Vacancy-mediated migration of potassium in tantalum disilicide in P6₂22, no. 180 (on Si's site, paired with a vacancy of Si) was studied in DFT-r2SCAN, where its Bader charge on K at the saddle point equals 0.46 e, its magnetic moment of K at the transition state equals 0 μ_B, its saddle-point relaxation volume equals 14.8 Å3, its minimum K-Si distance at the transition state equals 2.72 Å and its minimum K-Ta distance at the transition state equals 2.73 Å.